Simulation summary

- N on O's site near the interface of monoclinic HfO2(001) on amorphous SiO2, 0.5 Å into the monoclinic HfO2 from interface 2, at a site bonded to 2 Hf + 1 Si: HSE (remark: one site in one model; shallow levels aren't counted) lowest-energy charge state with the Fermi level at the valence-band maximum of monoclinic HfO2 2 e, lowest-formation-energy charge state for EF at the conduction band edge of m-HfO2 -1 e